Computed values

compound & symmetry & case & method & remark & formation energy [eV] \\
\hline
trigonal In3Ga5Se6S2 & P3m1 & neutral S on the Se site (site 1 of 6), 48-atom supercell, elemental reference states & PET-OMat-S+D3(BJ) (machine-learned potential) & - & -0.34 \\
Sr3Mg4Au4 & Immm & neutral Mg-on-Sr antisite (14-fold site), 33-atom cell, from the pure elements & PET-OMat-S (machine-learned potential) & - & 1.26 \\
triclinic In4Ga4P7As & P1 & neutral Ga-site vacancy (site 1 of 4), 32-atom supercell, elemental reference states & DFT-HSE06 & doubtful: it includes the strain energy of another functional's geometry & 4.80 \\
tetragonal La12AlSn3 & P4/mmm & neutral native Sn interstitial, 32-atom supercell, elemental reference states & MACE-MPA-0 (machine-learned potential) & - & 1.01 \\
rhombohedral Sc2GeSe4 & R3m & neutral Se-site vacancy (site 4 of 4), 28-atom supercell, elemental reference states & SevenNet-l3i5 (machine-learned potential) & doubtful: it includes the strain energy of another functional's geometry & 3.05 \\
cubic ZrMnZn4 & F-43m & neutral O interstitial defect, 24-atom supercell, elemental reference states & vdW-DF-cx & doubtful: it includes the strain energy of another functional's geometry & -2.88 \\
HfPd5Cu2 & C2/m & neutral Hf vacancy, 32-atom cell, from the pure elements & DFT-HSE06 & doubtful: it includes the strain energy of another functional's geometry & 5.19 \\
orthorhombic Ba4SeTe3 & Cmmm & neutral H interstitial defect, 32-atom supercell, elemental reference states & DFT (LDA) & doubtful: it includes the strain energy of another functional's geometry & 1.28 \\